α-cristobalite SiO2(101) with a single-silanol density of 4.9 nm⁻², gain peak (mostly the antisymmetric C-H stretch of CH3 bonded to N) in the infrared difference spectrum (after less before, reacting groups only, field normal to the surface, 20 cm-1 line width) of the step Hf-O-H* + SiH(NMe2)3 → Hf-O-SiH(NMe2)2* + HNMe2 (earlier: HfCl4 binds at O-H and loses Cl as HCl, then H2O replaces the grafted group's Cl with OH, releasing HCl (three times)), 1.6 nm² cell | r2SCAN+rVV10 (remark: such values missed their lab check in r2SCAN+rVV10; the product may have lower forms) | harmonic wavenumber 3046 cm-1